{"compound": "LaTiZr6", "space_group": "P-6m2", "method": "SCAN+rVV10", "near-Fermi-level density of states (DOS, window half-width ≈ 0.2 eV) [states/eV per atom]": 0.897}